Formula, Space group, System, Theory, Formation energy [eV/atom]
PbPd6Bi, Cmmm, "ordered, space group Cmmm", r2SCAN, -0.3